Computed values

PBEsol run on intermetallic ZrIrGa5 in P4/mmm, neutral vacant iridium site, 28 atoms per supercell finished: DOS within ~0.4 eV of E_F = 0.368 states/eV per atom
r2SCAN+SOC run on intermetallic Sc3Rh4Cu(10-10) slab in R-3m, 6.4 Å thick film finished: DOS within ~0.2 eV of E_F = 0.525 states/eV per atom
SevenNet-l3i5 (machine-learned potential) run on Mo3NiB3 (molybdenum nickel boride) in Cmcm, substitutional niobium impurity at the molybdenum site (15-fold site), 1 out of 18 finished: substitutional energy = -0.45 eV
PBEsol run on YSc2In2N5 in R3m finished: heat of formation = -1.12 eV per atom
LDA run on Ag3AsS4 in I-42m, P substituting for As, 1 in 5 (remark: doubtful: the result may have an error that comes from the set-up or the analysis) finished: calculated width of the largest electronic gap close to E_F = 0.334 eV
PBEsol run on Y2IrRh3Ge4 (yttrium iridium rhodium germanide) in C222, substitutional bismuth impurity at the germanium site (next to 1 Ge and 4 Rh), 1 out of 12 finished: DOS within ~0.4 eV of E_F = 0.469 states/eV per atom
r2SCAN run on Nb3MoCN2 in Immm finished: lattice constant a = 4.382 Å, lattice constant b = 4.401 Å, lattice constant c = 8.558 Å, density ρ = 8.345 g/cm³, mean NN distance = 2.142 Å, minimum distance between any two atoms = 2.135 Å
SevenNet-0+D3(BJ) (machine-learned potential) run on Li2PtO3 (lithium platinum oxide) in C2/m finished: Hill-averaged shear modulus G_H = 42.19 GPa, Hill-averaged Young's modulus = 109.9 GPa, Hill-averaged Poisson ratio = 0.302, polycrystalline P-wave velocity = 4.389 km s⁻¹, transverse sound velocity v_t of the polycrystalline aggregate = 2.337 km s⁻¹, Θ_D (elastic) = 370.9 K
HISS+SOC run on CaLa2ZrO6 (calcium lanthanum zirconium oxide) in R-3 finished: calculated lowest direct bandgap = 6.744 eV
HSE06 run on Cu2InAlTe4 in I-42m finished: conduction-band effective mass = 0.12 mₑ
HSE06 run on Ca2Pd6As3 (calcium palladium arsenide) in P-62m, (10-10) surface plane, 18.9 Å thick film finished: DOS within ~0.2 eV of E_F = 0.214 states/eV per atom
SOGGA run on intermetallic CoNi4Cu3(11-20) slab in P3m1, 4.9 Å thick film (remark: doubtful: it includes the strain energy of another functional's geometry) finished: surface energy γ = 2.58 J m-2
HLE16 run on HfSi2C3(100) slab in Imm2, 8.0 Å thick film finished: EA = 4.19 eV
r2SCAN+D3(BJ)-ATM run on Sc2BiSbO8(010) slab in Cmmm, 3.5 Å thick film finished: EA = 5.24 eV
r2SCAN+D3(BJ)-ATM run on InAl2Sb3 in Pm, neutral In-on-Sb antisite (site 3 of 6), 48-atom cell, from the pure elements (remark: doubtful: it includes the strain energy of another functional's geometry) finished: ΔE_f = 2.33 eV
vdW-DF-C09 run on intermetallic Pt7Au2(0001) slab in P-31m, 13.7 Å thick film finished: work function = 5.96 eV
r2SCAN+rVV10 run on intermetallic CuGaSn(11-20) slab in R-3m, 10.7 Å thick film finished: surface energy γ = 0.90 J m-2
HSE12s run on Mn2Sn3O8 (manganese tin oxide) in C2/m, (110) surface plane, 10.5 Å thick film (remark: doubtful: this k-mesh is coarse for a metal) finished: E_vac − E_VBM = 7.36 eV
PBEsol run on Zr2BiO2 (zirconium bismuth oxide) in I4/mmm, neutral zirconium antisite on the bismuth site, 25-atom supercell, elemental reference states finished: ΔE_f = 2.86 eV
MACE-MPA-0 (machine-learned potential) run on intermetallic Sc4Pd2AuIn(11-20) slab in R-3m, 11.8 Å thick film finished: surface energy γ = 0.94 J m-2
r2SCAN run on CsAgO (cesium silver oxide) in I4/mmm, neutral copper in an interstitial position, 36 atoms per supercell finished: calculated width of the largest electronic gap close to E_F = 0.575 eV, calculated E_LUMO − E_HOMO = 0.575 eV
PBEsol run on SrB2S4 in Cc, N substituting for S (site 2 of 4), 1 in 24 (remark: doubtful: the result may have an error that comes from the set-up or the analysis) finished: largest local magnetic moment (spin contribution) = 0.260 μB
HSE06 run on Ba2Ir3O8 (barium iridium oxide) in C2/m, (110) surface plane, 11.1 Å thick film finished: E_vac − E_VBM = 3.82 eV
BLYP+D3(BJ) run on Ag4Cl3Br in I-42m finished: calculated width of the largest electronic gap close to E_F = 1.341 eV, calculated E_LUMO − E_HOMO = 1.341 eV